First-principles data

PET-OMat-S (machine-learned potential) run on MnFeNi4Pt2 (space group I4/mmm, #139) finished: arithmetic mean of the Voigt and Reuss shear moduli = 94.77 GPa, VRH-averaged elastic modulus E = 240.2 GPa, highest Γ-point phonon frequency of the simulation cell = 270.5 cm^-1, mixing enthalpy with respect to Fm-3m MnFeNi6 and Fm-3m MnFePt6 = -43.73 meV per atom, polycrystalline Poisson's ratio ν (Hill average) = 0.267, longitudinal wave speed cL in a polycrystal = 4.946 km/s
MACE-MPA-0 (machine-learned potential) run on SnPbGeSiO8 (space group Pmmm, #47) finished: arithmetic mean of the Voigt and Reuss shear moduli = 83.33 GPa, VRH-averaged elastic modulus E = 216.5 GPa, highest Γ-point phonon frequency of the simulation cell = 773.3 cm^-1, polycrystalline Poisson's ratio ν (Hill average) = 0.299, longitudinal wave speed cL in a polycrystal = 6.559 km/s, polycrystalline transverse sound velocity = 3.512 km/s
PBEsol run on ZnSn3Te4 (space group Pm-3m) finished: arithmetic mean of the Voigt and Reuss shear moduli = 27.51 GPa, VRH-averaged elastic modulus E = 69.69 GPa, polycrystalline Poisson's ratio ν (Hill average) = 0.267, longitudinal wave speed cL in a polycrystal = 3.603 km/s, polycrystalline transverse sound velocity = 2.033 km/s, Debye temperature derived from elastic moduli = 219.0 K
PBE+D3(BJ) run on ordered In0.5Ga0.5S0.25Se0.75 (space group P3m1, #156) finished: arithmetic mean of the Voigt and Reuss shear moduli = 16.09 GPa, VRH-averaged elastic modulus E = 40.78 GPa, elastic tensor component C11 = 76.11 GPa, elastic tensor component C12 = 22.99 GPa
SevenNet-0 (machine-learned potential) run on ordered Hf0.75Zr0.25Mn2 (space group P3m1, #156) finished: arithmetic mean of the Voigt and Reuss shear moduli = 26.20 GPa, VRH-averaged elastic modulus E = 74.83 GPa, highest Γ-point phonon frequency of the simulation cell = 231.4 cm^-1, mixing enthalpy with respect to P63/mmc ZrMn2 and P63/mmc HfMn2 = -0.648 meV per atom, polycrystalline Poisson's ratio ν (Hill average) = 0.428, longitudinal wave speed cL in a polycrystal = 4.476 km/s
SevenNet-l3i5 (machine-learned potential) run on Na3TaSb2O9 (space group P-3m1) finished: arithmetic mean of the Voigt and Reuss shear moduli = 106.7 GPa, VRH-averaged elastic modulus E = 265.1 GPa, highest Γ-point phonon frequency of the simulation cell = 904.1 cm^-1, polycrystalline Poisson's ratio ν (Hill average) = 0.242, longitudinal wave speed cL in a polycrystal = 7.442 km/s, polycrystalline transverse sound velocity = 4.342 km/s
PET-OMAD-S (machine-learned potential) run on InGaS3 (space group Cc, #9) finished: arithmetic mean of the Voigt and Reuss shear moduli = 17.05 GPa, VRH-averaged elastic modulus E = 41.80 GPa, polycrystalline Poisson's ratio ν (Hill average) = 0.226, longitudinal wave speed cL in a polycrystal = 3.505 km/s, polycrystalline transverse sound velocity = 2.086 km/s, Debye temperature derived from elastic moduli = 239.1 K
PBEsol run on In6As5Sb (space group Cm, #8) (remark: doubtful) finished: arithmetic mean of the Voigt and Reuss shear moduli = 21.89 GPa, VRH-averaged elastic modulus E = 57.89 GPa, polycrystalline Poisson's ratio ν (Hill average) = 0.322, empirical Vickers hardness estimate = 3.305 GPa, longitudinal wave speed cL in a polycrystal = 3.846 km/s, polycrystalline transverse sound velocity = 1.969 km/s